DFT results

crystal  symmetry  case  method  remark  result
trigonal In4Al2As3Sb3  P3m1, #156  -  DFT (PBEsol)  -  lowest optical phonon at the zone centre (negative if imaginary) 25.02 cm⁻¹
rhombohedral cesium rubidium tin oxide (CsRbSn2O3)  R-3m, #166  -0.8% (10-10) biaxial strain  SCAN+rVV10  -  volume 24.0 Å³/atom
rhombohedral cadmium aluminum bismuth selenide (CdAlBiSe)  R3m, #160  -  r2SCAN meta-GGA  doubtful: the gap is so narrow that the bands may be crossed or inverted  calculated band gap 0.09 eV
GaAlNAs  P3m1  at 3 GPa  r2SCAN+D3(BJ)-ATM  -  density of states within about 0.2 eV of the Fermi level 0.109 states/eV per atom; Drude plasma energy (mean over directions) 2.328 eV; Drude plasma energy (in the basal plane) 2.520 eV; Drude plasma energy (along c) 1.884 eV; resistivity times mean free path, ρλ (mean over directions) 50.16 10⁻¹⁶ Ω m²; resistivity times mean free path, ρλ (in the basal plane) 40.28 10⁻¹⁶ Ω m²
tetragonal MgZr2Au3 intermetallic  P4/mmm, #123  -  DFT (PBEsol)  without LO-TO splitting  highest zone-center phonon frequency 240 cm-1
trigonal TaSi2C3  P3m1, #156  -  MACE-MPA-0 (machine-learned potential)  -  lowest optical phonon at the zone centre (negative if imaginary) 112.6 cm⁻¹
orthorhombic OsOBr2  Immm, #71  -  vdW-DF-cx  -  volume 20.2 Å³/atom
RbAgSeTe2  C2/c  -  r2SCAN meta-GGA  -  volume 33.3 Å³/atom
hexagonal potassium cadmium phosphide (KCdP)  P6_3/mmc, #194  -  r2SCAN50  -  calculated band gap 3.28 eV
W3B2  P4/mbm  -  DFT (PBEsol)  -  calculated band gap 0.00 eV
orthorhombic ordered In0.8Ga0.2Sb  Imm2, #44  +1.2% (001) biaxial strain  DFT (PBEsol)  -  energy relative to the unstrained cell 1.691 meV/atom; mean in-plane stress, positive in tension 0.690 GPa
RbBiS2  R3m  -  PBEsol+D3(BJ)  -  volume 26.9 Å³/atom
AuPS2  Pm  -  r2SCAN+D3(BJ)  without LO-TO splitting  highest zone-center phonon frequency 594 cm-1
orthorhombic Ga3PAs2  Imm2, #44  -  PET-MAD-S 1.6 (machine-learned potential)  -  formation energy -0.46 eV/atom
ScCu4Cd  F-43m  +2.4% biaxial strain in the (110) plane  r2SCAN meta-GGA  -  volume 14.7 Å³/atom
cubic ZrFeRhGa intermetallic  F-43m, #216  +0.75% (001) biaxial strain  r2SCAN meta-GGA  -  lowest optical phonon at the zone centre (negative if imaginary) 184.4 cm⁻¹
monoclinic Te3SeO8  C2, #5  -  DFT (PBEsol)  without LO-TO splitting  highest zone-center phonon frequency 768 cm-1
Cu2CdSiS2Se2  C2  -  HSE06 hybrid DFT  -  lattice constant a 11.99 Å; lattice constant b 5.604 Å; lattice constant c 5.614 Å; density 4.837 g/cm³; mean distance to the nearest neighbour 2.278 Å; β of the conventional cell 117.0 °
HfZrCu2  P4mm  -  HSE06 hybrid DFT  -  formation energy -0.14 eV/atom
tetragonal lithium yttrium sulfide (LiYS2)  I4_1/amd, #141  under biaxial strain of +1.6% in the (001) plane, other dimensions fixed  HSE06 hybrid DFT  -  calculated band gap 2.99 eV
orthorhombic InGa2SbAs4  Pmm2, #25  -  HSE06 hybrid DFT  -  calculated band gap 0.00 eV
tetragonal MgIn8 intermetallic  I4/mmm, #139  -  N12  doubtful  density of states within about 0.2 eV of the Fermi level 0.410 states/eV per atom
tetragonal Rb2TeO2F4  I4/m, #87  -  r2SCAN+D3(BJ)  -  formation energy -2.26 eV/atom
monoclinic GeSn2Se6  C2/m, #12  -  vdW-DF-cx  -  volume 24.7 Å³/atom
tetragonal titanium iridium phosphide (TiIr5P)  P4/mmm, #123  at the lattice parameters of TiPt5P  HISS  -  lowest optical phonon at the zone centre (negative if imaginary) 92.14 cm⁻¹
tetragonal Ti6Rh2Mn3Co intermetallic  I4mm, #107  -  MACE-MPA-0 (machine-learned potential)  -  transverse speed of sound in a polycrystal 3.183 km/s; elastic Debye temperature 443.6 K
trigonal GaAl5PAs5  P3m1, #156  +1.2% (0001) biaxial strain  evGW0@r2SCAN  -  calculated band gap 2.25 eV
orthorhombic In3BP4  Amm2, #38  -  HSE06 hybrid DFT  -  calculated smallest direct gap 0.680 eV
tetragonal ordered Ta0.5Nb0.5Ni  P4/mmm, #123  -  MS0  -  formation energy -0.15 eV/atom
orthorhombic tin zinc oxide (Sn3ZnO4)  Amm2, #38  -  MACE-MPA-0+D3(BJ) (machine-learned potential)  -  lowest optical phonon at the zone centre (negative if imaginary) 54.72 cm⁻¹
Nb4Mo3Pt  Pmmm  -  HSEsol  -  density of states within about 0.4 eV of the Fermi level 0.508 states/eV per atom
CsRbO2Cl  Cm  -  r2SCAN meta-GGA  -  lattice constant a 7.725 Å; lattice constant b 4.911 Å; lattice constant c 8.074 Å; density 3.234 g/cm³; mean distance to the nearest neighbour 2.396 Å; β of the conventional cell 106.6 °